First-principles data

Q: What does DFT (r2SCAN) give for a Ge vacancy near the interface of SiO2 on Si0.75Ge0.25(110) strained to Si (4.8 Å into the Si0.75Ge0.25 from interface 1, at a site bonded to 1 Ge + 3 Si) (remark: one site in one model; one charge is only metastable; the defect moves or rebonds away from this site; its rebonding leaves an atom further out short of a bond; not converged with the cell's size; the same calculation in HSE06 missed its lab check)?
A: The ε(-2/-3) − E_VBM, Si0.75Ge0.25 is 0.81 eV and the ε(-3/-4) − E_VBM, Si0.75Ge0.25 is 0.95 eV.